Simulation summary

Q: What does DFT-r2SCAN give for Li3AgLu4Se8 (P-3m1)?
A: The single-crystal elastic constant C33 is 89.53 GPa, the single-crystal elastic constant C44 is 16.80 GPa, the Hill-averaged Poisson ratio is 0.272, the speed of sound (longitudinal, polycrystalline) is 3.575 km/s, the S-wave velocity of the polycrystalline material is 2.002 km/s and the ΘD (elastic) is 234.4 K.